Computed values

crystal	symmetry	system	functional	result
ZrTe	P-6m2	-	DFT-PBEsol	DOS near EF (about ±0.4 eV) 0.259 states/eV per atom
MnWP2	P63/mmc, hexagonal	-	TASK	DOS near EF (about ±0.4 eV) 0.382 states/eV per atom; degree of spin polarisation around EF -31.92 %; largest single-site spin moment (m_max) 2.706 μB
Mg2TiNb2In	Amm2, orthorhombic	periodic 1/1 multilayer	DFT-r2SCAN	DOS near EF (about ±0.4 eV) 0.888 states/eV per atom
HfZrTi2Te8	P2/m	2 + 2 superlattice	r2SCAN+D3(BJ)	DOS near EF (about ±0.4 eV) 0.383 states/eV per atom